a-In-Zn-O (cation ratio In:Zn = 5:1), In atom (bonded to 5 O at 2.10 to 2.37 Å), quenched structure 6, no defects / DFT (r2SCAN) (remark: such values missed their lab check, which had only other elements; a learned potential made the glass) / ¹¹⁵In quadrupolar coupling constant C_Q: 282 MHz / electric-field-gradient (EFG) asymmetry η: 0.83
hydrogen interstitial defect in amorphous In-Al-Zn oxide of metal composition In:Al:Zn = 3:1:2, model 4 (154 atoms/cell) / hybrid DFT (HSE06) (remark: a learned potential made the glass; the activation energy is too high, to judge by measurements on In-Ga-Zn oxides) / long-range migration enthalpy Em from the ground-state site, q = +1: 1.42 eV
amorphous InGaZnO_x (In/Ga/Zn molar ratio 4/1/1), In atom (bonded to 6 O; 3.85 Å from the defect) at an O vacancy (charge 0; the missing O was bonded to 4 In; nearest metals In at 1.9 Å, In at 2.2 Å, In at 2.3 Å, In at 2.7 Å and In at 3.9 Å) / HSE06 on r2SCAN geometries (remark: such values missed their lab check, which had only other elements; a learned potential made the glass) / ¹¹⁵In quadrupolar coupling constant C_Q: -209 MHz
SiC in No. 186, hexagonal wurtzite, tensile loading parallel to [2-1-10], cell otherwise free to deform / DFT (r2SCAN) / volume change at 30% tensile strain: 18.0 % / volume change at 32.5% tensile strain: 18.5 % / volume change at 35% tensile strain: 18.8 %
bare monoclinic HfO2(001), C atom (bonded to 3 H and C; one of 4 alike) of intact adsorbed Si(OEt)4, coverage 0.95 per nm² / r2SCAN ΔSCF on r2SCAN+rVV10 geometries (remark: its lab check passed, but had no case like this; the surface is metastable, as it has a lower form; partly dissociated, with a bond stretched by over 18%; at best metastable, as a reacted form is lower) / C 1s core ionization energy (relative to the vacuum level of the surface with no adsorbate, calibrated using one experimental peak): 290.43 eV
pristine Au(111), ordered monolayer of the alcohol C8H18O (R-OH → RO* + ½ H2, R = octyl), packing density 4.58 molecules/nm², 1 per supercell / optB88-vdW on rev-vdW-DF2 geometries (remark: not checked against measurements; without the herringbone reconstruction) / energy change per molecule on reaction of the gas with the uncoated surface (negative if energy is released): -0.09 eV
oxygen interstitial in melt-quenched amorphous InGaZnO₄ (270 K/ps), per-site values, averaged / HSE06 (relaxed in HSE06) + transition-state theory with r2SCAN prefactors (remark: a learned potential made the glass; not checked against measurements; it may sooner change its charge at most sites; a lower hop is often missed) / log10 of the per-second rate at which the O–O bond moves to another pair of O by its lowest-barrier path, charge state 0, at 100 °C: -5.9 / log10 of the per-second rate at which the O–O bond moves to another pair of O by its lowest-barrier path, charge state 0, at 250 °C: -0.5 / log10 of the per-second rate at which the O–O bond moves to another pair of O by its lowest-barrier path, charge state 0, at 400 °C: 2.5
cleavage of the Si–O bond of a Si(OH)₂-O unit in the ring cluster Si(OH)₂O(SiH₂O)₃ (modelling SiO₂) by H₂F₃⁻ in aqueous solution, 3 additional explicit water molecules, 1 M etchant, associative mechanism / LC-ωPBE-D3(BJ)/SMD//B3LYP-D4 (remark: this method missed its lab check) / Gibbs free energy of activation ΔG‡ at 25 °C for the greatest climb from the reactants or any previously reached minimum: 47.5 kJ/mol / log10 of the pseudo-first-order Eyring rate constant per bond in s⁻¹ at 25 °C and 1 mol/L etchant: 4.5
clean Si(001)-(2×1) surface, band of the Ge-H stretch of GeH bonded to three Si (one mode per cell) at the reacting site after the step NH3(g) → NH2* + H* (at neighbouring atoms of two dimers in one row (bare Ge and bare Ge)), lateral cell size 2.4 nm² / rev-vdW-DF2 (remark: the product may have lower forms) / average interatomic distance in the bonds that stretch: 1.546 Å
GaN(000-1):H, neutral Ca atom on Ga's site, 75% H coverage of the top-layer atoms, lateral cell area 1.05 nm² / r2SCAN+rVV10 (remark: includes a rearrangement of the surface; the polar slab has an unscreened field) / q(Ca), Bader, 4th atomic layer: 1.44 e
product complex of the gas-phase protolysis Rh(C2H4)2Cp + CH3SH → Rh(C2H4)2(CH3S) + CpH, singlet state / PBE0-D3(BJ)//ωB97X-D3(BJ) (remark: not checked against measurements) / ΔH(298 K) relative to separated reactants: 45.9 kJ/mol
the reaction SiF4* → SiF3* + F* on Si-terminated tetragonal WSi2(112) precovered with 9.6 F per nm², 1.24 nm² cell / optB88-vdW//rev-vdW-DF2 (remark: the same calculation in rev-vdW-DF2 missed its lab check on clean surfaces' barriers; the surface itself rearranges; the layer rearranges into a higher form than its reference, and a lower one may exist; an adsorbed state may be short-lived; may include a further rebuilding of the surface) / reverse barrier height, Eb,rev, from products at infinite separation on the surface: 1.40 eV
a-Ga-Zn-O (cation ratio Ga:Zn = 5:1), O atom (bonded to 2 Ga and 1 Zn; 3.78 Å from the defect) at an O vacancy (charge +2; the missing O was bonded to 3 Ga; nearest metals Ga at 2.0 Å, Ga at 2.1 Å, Ga at 2.7 Å, Ga at 2.9 Å and Ga at 3.3 Å) / DFT (r2SCAN) (remark: such values missed their lab check; a learned potential made the glass; includes a lasting rearrangement of the glass) / ¹⁷O NMR quadrupolar coupling parameter C_Q: 5.63 MHz / electric-field-gradient (EFG) asymmetry η: 0.21
initially bare α-quartz SiO2(0001), closed by siloxane bridges, after replacing 0.7 O per nm² by 2 Cl each, 1.44 nm² cell / r2SCAN+rVV10 (remark: a rebuilt layer, which a real surface needn't reach) / LUMO energy of the top half of the slab with respect to the vacuum level: -2.32 eV
amorphous InGaZnO_x (In/Ga/Zn molar ratio 1/3/6), O atom (bonded to 1 Ga and 2 Zn; 3.30 Å from the defect) at an O vacancy holding two H (charge 0; as two H on metals; the missing O was bonded to 4 Zn; nearest metals Zn at 1.8 Å, Zn at 2.1 Å, Zn at 2.4 Å, Zn at 2.8 Å and Ga at 3.4 Å) / DFT (r2SCAN) (remark: such values missed their lab check; a learned potential made the glass) / ¹⁷O NMR quadrupolar coupling parameter C_Q: 5.08 MHz / electric-field-gradient (EFG) asymmetry η: 0.25
ZrSi₂ in No. 63, unsupported (110) film with a thickness of 0.84 nm, made, 14-layer slab, Si-terminated on both sides, outermost Si–Si interlayer spacing 0.37 Å before relaxation / RPBE on rescaled r2SCAN geometries / Fermi-level DOS per atom: 0.399 states/(eV atom)
initially adsorbate-free Mo(110) slab with H added at an areal density of 10.7 nm⁻², recoil ejection of MoH from the surface, outward-normal kick to the whole MoH group incl. shared ligands, 10 Mo-Mo, 2 Mo-H and 2 H-Mo bonds to the surface, Mo 1.06 Å below the highest atom, 0.84 nm² cell, 0 K, single trajectory at 8.915 eV recoil, departing fragment = kicked atoms plus ligands still attached, minus any that broke away / r2SCAN molecular dynamics / height gained by the departing fragment at t = 13.89 fs: 0.57 Å / height gained by the departing fragment at t = 27.09 fs: 1.05 Å / height gained by the departing fragment at t = 40.98 fs: 1.51 Å / height gained by the departing fragment at t = 57.6 fs: 2.00 Å / height gained by the departing fragment at t = 77.4 fs: 2.51 Å / height gained by the departing fragment at t = 101.6 fs: 3.00 Å
H in place of one Si atom 3.1 Å below the Ni-terminated δ-Ni2Si(100) surface, axes b < a < c, H sits at the side of the vacancy, whose formation is included / RPBE on rescaled rev-vdW-DF2 geometries (remark: the same calculation in rev-vdW-DF2 missed its lab check on pure metals) / impurity segregation energy, E(this site) − E(same site type 3.5 Å deep): 0.27 eV
amorphous In-Ga-Zn oxide (In:Ga:Zn = 5:1:6), Zn atom (bonded to 4 O; 3.14 Å from the defect) at an O vacancy holding two H (charge +2; as one H on metal and a hydroxyl; the missing O was bonded to 1 In and 2 Zn; nearest metals Zn at 1.9 Å, Zn at 2.0 Å, In at 2.2 Å, Zn at 2.7 Å and Zn at 3.1 Å) / DFT (r2SCAN) (remark: such values missed their lab check; a learned potential made the glass) / electric quadrupole interaction constant C_Q(⁶⁷Zn): 29.4 MHz / electric-field-gradient (EFG) asymmetry η: 0.40
Ti-site-substituted BaTiO₃ in the perovskite structure (1 Si per 8 f.u.), stress-free, space group Cm, pseudocubic axes a ≤ b ≤ c / r2SCAN+rVV10 (remark: not checked against measurements; functionals give different forms of the perovskite cell; functionals disagree on how polar it is; includes local shifts around the defects) / average polar displacement of Ti along a: 0.065 Å / avg. Ti polar shift ∥ b: 0.152 Å / mean polar off-centring of titanium along the c axis: 0.152 Å
amorphous InGaZnO_x (In/Ga/Zn molar ratio 1/1/2), Zn atom (neighbours O at 1.87, 1.90 and 2.05 Å; nearest metal In at 2.78 Å; 2.41 Å from the defect) at an O vacancy holding one H (charge 0; as H on metal; the missing O was bonded to 1 In, 1 Ga and 2 Zn; nearest metals In at 1.6 Å, Zn at 2.3 Å, Zn at 2.4 Å, Ga at 2.4 Å and Ga at 3.5 Å) / DFT (r2SCAN) (remark: a learned potential made the glass; this form is never the stable one in HSE06) / s-projected atomic spin population (PAW sphere): 0.020 electrons / p-projected spin density integrated over the atomic PAW sphere: 0.036 electrons / spin-up minus spin-down d occupation in the atom's PAW sphere: 0.021 electrons
gaseous NbCl4(NHMe), name: tetrachloro(methylamido)niobium / G0W0@ωB97X-D3(BJ)//ωB97X-D3(BJ) (remark: not checked against measurements) / ionisation energy of occupied level 7, counted from the highest, degenerate levels grouped: 12.4 eV / ionisation energy of occupied level 8, counted from the highest, degenerate levels grouped: 12.9 eV / ionisation energy of occupied level 9, counted from the highest, degenerate levels grouped: 13.4 eV / ionisation energy of occupied level 10, counted from the highest, degenerate levels grouped: 13.5 eV / ionisation energy of occupied level 11, counted from the highest, degenerate levels grouped: 13.7 eV / ionisation energy of occupied level 12, counted from the highest, degenerate levels grouped: 13.8 eV
a 6-layer stack of BN in Ab Bc Ab Ca Bc Ca stacking, sites lettered from the bottom, anions in capitals / rev-vdW-DF2 (remark: not checked against measurements) / lattice const. (fixed to the 1L value): 2.509 Å / ΔV (top vacuum − bottom vacuum): -149.9 mV / out-of-plane 2D polarization (positive upward): -1.327 pC/m
reaction SiHCl₃* → SiHCl₂* + Cl* on Ru/Si-terminated CsCl-type RuSi(110) with 3.1 PF₃ per nm² preadsorbed, simulation cell of 0.97 nm² in the surface plane / r2SCAN+rVV10//rev-vdW-DF2 (remark: not checked against measurements) / energy of reaction with all species adsorbed separately: -0.77 eV